r²SCAN on r²SCAN+rVV10 geometries gives a surface Ru atom (bonded to 9 Ru, and to 2 C and Hf of the adsorbate; 0.1 Å above the adsorbate-free surface's top heavy atom) beside intact adsorbed HfCp2Me2 on pristine Ru(0001) (adsorbed at a surface density of 0.99 × 10¹⁴ per cm²) (remark: partly dissociated, with a bond stretched by over 18%) a Bader charge of Ru (ground state) of 0.08 e and a Bader charge of Ru (with the core hole, counting its charge) of -0.21 e.
r²SCAN+rVV10//rev-vdW-DF2 predicts that the reaction Rh(EtCp)(CO)2* → Rh(cyclo[C(CHCH3)CHCHCHCH])(CO)2* + H* on Rh(111) precovered with 7.6 CO per nm² (1.57 nm² surface supercell) (remark: the same calculation in rev-vdW-DF2 missed its lab check on clean surfaces' barriers; the slab's lower magnetic state isn't used) has an activation barrier from the adsorbed reactant of 0.56 eV and an energy of the transition state less that on the clean surface, both relative to the gas of 0.39 eV.